| crystal | space group | case | method | result | experiment |
|---|---|---|---|---|---|
| ZnCdSe$_2$ | P$\bar{4}$m2 | - | DFT (PBEsol) | G$_H$ 20.70 GPa; Young's modulus (Voigt–Reuss–Hill average) 55.54 GPa; total-energy difference E − E_R3m -11.75 meV per atom; Hill-averaged Poisson ratio 0.342; isotropic aggregate V$_P$ 3.944 km/s | - |
| TiSiC2 | P63mc | - | PET-OMat-S (machine-learned potential) | G$_H$ 79.76 GPa; Young's modulus (Voigt–Reuss–Hill average) 208.4 GPa; C$_{11}$ 327.9 GPa; C$_{12}$ 107.0 GPa; C$_{13}$ 121.6 GPa; C$_{33}$ 264.2 GPa | - |
| WO3 | P4/nmm | - | DFT (PBEsol) | G$_H$ 100.0 GPa; Young's modulus (Voigt–Reuss–Hill average) 254.6 GPa; C$_{11}$ 351.3 GPa; C$_{12}$ 207.4 GPa; C$_{13}$ 100.1 GPa | - |
| Al$_4$P$_3$As | R3m | - | MACE-MPA-0 (machine-learned potential) | G$_H$ 41.95 GPa; Young's modulus (Voigt–Reuss–Hill average) 109.5 GPa; C$_{11}$ 159.7 GPa; C$_{12}$ 65.31 GPa; C$_{13}$ 55.06 GPa; C$_{33}$ 172.3 GPa | - |
| hexagonal diamond Sn | - | - | vdW-DF-cx | G$_H$ 21.47 GPa; Young's modulus (Voigt–Reuss–Hill average) 54.74 GPa; C$_{11}$ 72.69 GPa; C$_{12}$ 28.54 GPa; C$_{13}$ 19.55 GPa; C$_{33}$ 84.48 GPa | Sn (I41/amd): shear modulus 18.4 GPa (cast), Young's modulus 50 GPa (293 K, annealed) |
| Mg2LaPt9 | R-3m | - | PET-OMat-S (machine-learned potential) | G$_H$ 30.22 GPa; Young's modulus (Voigt–Reuss–Hill average) 85.31 GPa; C$_{11}$ 242.1 GPa; C$_{12}$ 127.2 GPa; C$_{13}$ 106.5 GPa; C$_{33}$ 284.6 GPa | - |
| InYPb$_2$Se$_5$ | Cmc2$_1$ | - | MACE-MPA-0 (machine-learned potential) | G$_H$ 12.65 GPa; Young's modulus (Voigt–Reuss–Hill average) 30.36 GPa; Hill-averaged Poisson ratio 0.200; isotropic aggregate V$_P$ 2.318 km/s; transverse sound velocity v$_t$ of the polycrystalline aggregate 1.420 km/s; elastic Debye temperature θ$_D$ 150.6 K | - |
| Cs$_3$As | Fm$\bar{3}$m | under 2 GPa | SevenNet-l3i5 (machine-learned potential) | G$_H$ 6.85 GPa; Young's modulus (Voigt–Reuss–Hill average) 18.72 GPa; C$_{11}$ 26.96 GPa; C$_{12}$ 21.67 GPa; C$_{44}$ 12.67 GPa; Hill-averaged Poisson ratio 0.367 | - |
| 2H-InCuO$_2$ | P6$_3$/mmc | - | DFT (r2SCAN) | G$_H$ 39.62 GPa; Young's modulus (Voigt–Reuss–Hill average) 108.7 GPa; C$_{11}$ 190.3 GPa; C$_{12}$ 81.11 GPa; C$_{13}$ 109.8 GPa | - |
| Al3NPAs | Imm2 | - | DFT (PBEsol) | G$_H$ 50.00 GPa; Young's modulus (Voigt–Reuss–Hill average) 128.9 GPa; Hill-averaged Poisson ratio 0.289; Vickers hardness (empirical model) 7.550 GPa; isotropic aggregate V$_P$ 7.186 km/s | - |
| Sn$_4$AlInP$_2$ | P$\bar{6}$m2 | - | SevenNet-0 (machine-learned potential) | G$_H$ 12.25 GPa; Young's modulus (Voigt–Reuss–Hill average) 33.21 GPa; C$_{11}$ 52.97 GPa; C$_{12}$ 34.27 GPa; C$_{13}$ 30.50 GPa; C$_{33}$ 49.64 GPa | - |
| CoPtSi2 | Pmn21 | - | SevenNet-l3i5 (machine-learned potential) | G$_H$ 43.91 GPa; Young's modulus (Voigt–Reuss–Hill average) 121.0 GPa | - |